ωB97X-D3(BJ) gives gaseous B(NH2)(NHtBu)2 (name: aminobis(tert-butylamino)borane) a net atomic charge of boron in the Hirshfeld scheme of 0.18 e, a Hirshfeld charge on the NH2 ligand of -0.08 e and a Hirshfeld charge on each tert-butylamido ligand of -0.05 e.
ωB97X-D3(BJ) gives gaseous BMe3(SMe2) (name: (dimethyl sulfide)trimethylboron) a net atomic charge of boron in the Hirshfeld scheme of 0.03 e, a Hirshfeld charge on each CH3 ligand of -0.13 e and a Hirshfeld charge on the dimethyl sulfide ligand of 0.37 e.